Calculated properties

1. CH2OH adsorbed on Ru(10-15) precovered with 1.2 chd per nm², 1.69 nm² cell, chd: 1,3-cyclohexadiene: rev-vdW-DF2 (remark: this method missed its lab check on clean surfaces) energy of formation from CH₄(g), H₂O(g) and H₂(g) 0.69 eV
2. triniobium aluminide [No. 223], unsupported Ø 0.58 nm nanowire with [110] axial orientation, made, 11-atom Al₃Nb₈ repeat unit: r2SCAN (remark: not checked against measurements; partly reconstructed from the ideal cut; magnetic here, unlike the bulk, perhaps spuriously) energy per atom relative to the bulk crystal at 0 K (excess atoms referenced to Al metal) 1.727 eV per atom, excess energy normalised by nominal surface area (T = 0 K, extra atoms referred to aluminum metal) 2.27 J/m²
3. amorphous Ga-Zn oxide (Ga:Zn = 5:1), 16 O atoms (those within 4 Å of the defect) at an O vacancy with one H 2.8 Å away (charge -1; as H on metal; the missing O was bonded to 3 Ga; the metals nearest to the vacant site are Ga at 1.5 Å, Ga at 1.6 Å, Ga at 2.3 Å, Ga at 2.9 Å and Ga at 3.1 Å): r2SCAN (remark: not checked against measurements; a learned potential made the glass; metals trap two of the electrons; without the cell's charged background, about 0.2 eV higher per unit of positive charge) average defect-induced change in the initial-state O 1s binding energy of the same atoms -0.12 eV
4. zircon (ZrSiO₄), missing Si atom, N↑ − N↓ equivalent to 1 μB at q = -3 and 0 μB at q = -4: DD-r2SCAN (remark: one charge is never the lowest (negative U); such values missed their lab check) FWHM at 0 K of the luminescence from electron capture by a centre of charge -3 0.65 eV, luminescence band width at 0 K for capture of a hole by the defect with charge -4 0.61 eV
5. A-type lanthanum sesquioxide, N substitutional on O complexed with a F substitutional on O, net charge -2, on 6-fold O (O–La distance 2.73 Å) and 4-fold O (O–La distances 2.37 to 2.45 Å) sites: r2SCAN (remark: such values missed their lab check, which had only other elements) La 3d binding energy shift relative to defect-free bulk in the initial-state approximation (single atom 2.1 Å from the defect centre) -0.67 eV, La 3d binding energy shift relative to defect-free bulk in the initial-state approximation (single atom 2.2 Å from the defect centre) -0.59 eV, La 3d binding energy shift relative to defect-free bulk in the initial-state approximation (single atom 2.8 Å from the defect centre) -0.05 eV, La 3d binding energy shift relative to defect-free bulk in the initial-state approximation (single atom 3.4 Å from the defect centre) -0.15 eV, La 3d binding energy shift relative to defect-free bulk in the initial-state approximation (single atom 3.5 Å from the defect centre) -0.53 eV, La 3d binding energy shift relative to defect-free bulk in the initial-state approximation (single atom 3.7 Å from the defect centre) -0.45 eV
6. In-Ga-Zn oxide (amorphous, 3:1:1 metal atomic ratio), O atom (neighbours Ga at 1.84 Å (which has 4 O), In at 2.17 Å (6 O), In at 2.19 Å (6 O)), sample 8, generated by quenching, no defect introduced: r2SCAN ΔSCF (remark: not checked against measurements; a learned potential made the glass) O 1s core-level shift (CLS) from the mean O binding energy in the pristine film 0.25 eV
7. amorphous In-Zn oxide (In:Zn = 1:5), O atom (bonded to 1 In and 3 Zn at 1.96 to 2.16 Å), defect-free, quenched sample 4: r2SCAN with semicore states (remark: such values missed their lab check; a learned potential made the glass) NQCC C_Q for ¹⁷O -3.21 MHz
8. Ti-alloyed polar Pca2₁ Hf₀.₅Zr₀.₅O₂ with Ti on 12.5% of cation sites, (001) film, 0% biaxial strain, Hf₁₄Zr₁₄Ti₄O₆₄ SQS cell, homogeneous polarization switching via Pbcm with O crossing the cation planes: r2SCAN (remark: not checked against measurements) switching barrier Eb 138.6 meV per formula unit, energy difference between the reversed and initial states at fixed dopant positions 1.7 meV per formula unit, Ps = ΔP/2 along the c axis 73.9 μC/cm²
9. 4H-SiC [P63mc], Ga on Si's site next to Mg on Si's site, 4H polytype, charge -1, spin 1, on the hexagonal site of Si and the quasi-cubic site of Si, about C1 symmetry, nucleus: Ga with 4 C at 1.98 to 1.99 Å, part of the defect, 1.98 Å from the atom with the most spin: PBEsol on HSE06 geometries (remark: the ground state is unsure) ⁶⁹Ga nuclear quadrupole coupling eQV_zz/h 6.38 MHz, spin density integrated over the atom's Voronoi cell 0.010 electrons
10. quartz-type germanium(IV) oxide, Mg substitutional on Ge, charge -1, spin 1/2, about C2 symmetry, nucleus: Ge with 4 O at 1.73 to 1.74 Å, 4.43 Å from the atom with the most spin, mean of 2 alike: DD-PBE0 on HSE06 geometries CQ(⁷³Ge) 9.48 MHz, spin density integrated over the atom's Voronoi cell 0.000 electrons
11. gaseous NbF4(NHtBu), name: (tert-butylamido)tetrafluoroniobium: ωB97M-V//ωB97X-D3(BJ) weight of Nb-centered 4d orbitals in the relaxed anion's excess-electron orbital 74 %, weight of F-centered 2p orbitals in the relaxed anion's excess-electron orbital 14 %, added-electron orbital character not attributable to occupied free-atom shells (geometry-optimized anion) 8 %, r_rms (added-electron orbital, anion at its optimized geometry) 1.4 angstrom
12. polar orthorhombic (Pca21) HfO2 with Y on 12.5% of the cation sites and compensating vacancies on 3.12% of the O sites, (111) film at -2% biaxial strain, one quasi-random Hf28Y4O62 cell, lowest unconstrained path found for polarization reversal in 32 formula units: PBEsol (remark: not checked against measurements) switching barrier Eb 52.9 meV per formula unit
13. near-interface Si dangling bond backed by three C, Al₂O₃ on 4H-SiC(0001), 0.8 Å into the 4H-SiC from interface 1, the Si face, (0001), of 4H-SiC against Al2O3, total charge 0, reaction: Si• + HCl → Si-Cl + H: LC-ωPBE (remark: one path at one site in one model; a doubtful saddle; no saddle lies above both ends; the path dips below its end; not checked against measurements) reverse energy barrier 0.87 eV
14. gallium zinc oxide (amorphous, 1 Ga per 2 Zn), Zn atom (bonded to 4 O; 2.73 Å from the defect) at an O vacancy (charge +2; the missing O was bonded to 3 Zn; nearest metals Zn at 2.1 Å, Zn at 2.7 Å, Zn at 2.7 Å, Ga at 3.2 Å and Zn at 3.3 Å): LAK on r2SCAN geometries (remark: such values missed their lab check; a learned potential made the glass; includes a lasting rearrangement of the glass; the sign means little, as η is near 1) ⁶⁷Zn NQCC (C_Q) -30.6 MHz
15. bare Si₀.₅Ge₀.₅(100) slab with surface dimers buckled in a p(2 × 2) pattern, O atom (bonded to H and C, and to Si of the surface) of intact adsorbed EtOH, 0.82 nm⁻² coverage: r2SCAN ΔSCF on r2SCAN+rVV10 geometries (remark: not checked against measurements; one random arrangement of the alloy) O 1s binding energy shift referenced to O bonded to H and C in gaseous ethanol 0.83 eV, initial-state part of the O 1s shift (relative to O bonded to H and C in gaseous EtOH) 3.75 eV, final-state (screening) part of the O 1s shift (relative to O bonded to H and C in gaseous EtOH) -2.92 eV
16. aluminium nitride, Y substitutional on Al complexed with an O substitutional on N, charge 0, spin 1/2, about C1 symmetry, nucleus: Al with 4 N at 1.87 to 1.90 Å, 3.09 Å from the atom with the most spin: PBEsol on HSE06 geometries (remark: this charge is never the stable one) e²qQ/h of ²⁷Al 1.82 MHz, spin density integrated over the atom's Voronoi cell 0.012 electrons
17. amorphous In-Zn oxide (In:Zn = 2:1), O atom (bonded to 3 In; 3.11 Å from the defect) at an O vacancy holding one H (charge +1; as H on metal; the missing O was bonded to 3 In and 1 Zn; nearest metals In at 2.1 Å, In at 2.2 Å, In at 2.5 Å, Zn at 2.7 Å and In at 3.6 Å): r2SCAN (remark: not checked against measurements; a learned potential made the glass; includes a lasting rearrangement of the glass; without the cell's charged background, about 0.2 eV higher per unit of positive charge; with the core hole its sign may differ) O 1s binding energy shift in the initial-state approximation, relative to the O mean in the pristine film -0.17 eV, initial-state O 1s core-level binding energy shift relative to the same atom in the defect-free structure -0.04 eV
18. Si(001)–Si₄O₅N₂ interface, Si dangling bond (backed by three Si, a model of the Pb1 centre) with P in place of the Si (charge 0; 0.9 Å into the Si from the interface; nearest its centre are P at 0.0 Å, Si at 2.2 Å and Si at 2.3 Å) in a stack: PBEsol on HSE06 geometries (remark: atoms' shifts narrowly missed their lab check; one small model of the interface) O 1s ΔBE due to the defect (initial state, single atom, r = 3.4 Å from the defect centre) 0.05 eV, O 1s ΔBE due to the defect (initial state, single atom, r = 3.5 Å from the defect centre) -0.04 eV, Si 2p ΔBE due to the defect (initial state, single atom, r = 3.6 Å from the defect centre) -0.08 eV, Si 2p ΔBE due to the defect (initial state, single atom, r = 3.7 Å from the defect centre) -0.05 eV, N 1s ΔBE due to the defect (initial state, single atom, r = 3.7 Å from the defect centre) -0.05 eV, defect-induced Si 2p core-level binding energy shift (initial-state approximation, single atom at 3.8 Å from the defect centre, lower-valued of 2 groups there) -0.02 eV
19. alpha-aluminum(III) oxide [No. 167], missing Al atom complexed with a Ca substitutional on Al, charge -3, spin 1/2, about C1 symmetry, nucleus: O with 3 Al at 1.79 to 1.91 Å, 2.2 Å from the atom with the most spin: HSE06 net p-electron spin within the atom's projector augmented-wave sphere 0.205 electrons
20. one oxygen atom introduced into the amorphous W₂C structure, in one cell, at the highest saddle of the easiest endless path, with nearby atoms W 1.95, W 1.99, W 2.07, W 2.38, W 2.47 Å away, without zero-point energy: RPBE on rescaled r2SCAN geometries (remark: not checked against measurements; for H in metallic glasses such barriers are mostly above the measured ones; a learned potential made the glass) activation energy for diffusion 2.66 eV
21. the third intermediate in the aqueous cleavage of the Si-Si bond of SiH2(NH2)-SiH3 (a cluster model of silicon-rich nitride) by HF, 3 further explicit waters, etchant at 1 mol/L, associative path; at this point: with the bond broken and a new group on the center: ωB97M-V/SMD//B3LYP-D4 central Si atomic charge (IAO) 1.38 e, partial charge on the leaving silicon from intrinsic atomic orbital analysis -0.27 e
22. tmm adsorbed on Hf/N-terminated HfN(100), tmm: trimethylenemethane: rev-vdW-DF2 (remark: this method missed its lab check) formation energy (reference species: CH₄(g), H₂(g)) 2.35 eV
23. HfSiO4 [I41/amd], Cu on Hf's site, charge 0, spin 3/2, about Cs symmetry, nucleus: Si with 4 O at 1.57 to 1.67 Å, 3.49 Å from the atom with the most spin: r2SCAN on HSE06 geometries (remark: a lower, rearranged state exists; the ground state is unsure) spin density integrated over the atom's Voronoi cell -0.017 electrons
24. HfF4(-111), reaction Hf(acac)4* → Hf vacancy + Hf(acac)4(g) at a top Hf atom (originally bonded to 6 F), 1.78 nm² cell: HSE06-D3(BJ)//r2SCAN+rVV10 (remark: not checked against measurements; a state may be metastable; crowded by its periodic images) desorption energy of the etching product 3.11 eV